Computed values

| compound | case | theory | remark | smallest distance between an silicon atom and any rhodium atom [Å] | Bader charge qB of the Si impurity [e] | dilation normal to the GB plane relative to the clean GB [Å] |
|---|---|---|---|---|---|---|
| Si at the Σ5 (210)[001] symmetric tilt grain boundary of Rh (fcc) | substitutional solute on the Rh site, 6.19 atoms nm⁻² | r²SCAN | the solute changed the boundary's structure | 2.34 | 1.05 | -0.33 |